## La3Ru2Cu4 [C2/m], (001) surface, 8.0 Å film
r2SCAN+SOC results
surface energy: 1.03 J/m2

## Ca2ZrSnS6 [P2_1/c, No. 14], (010) facet, film 14.0 angstroms in thickness
DFT (PBEsol) results
surface energy: 0.58 J/m2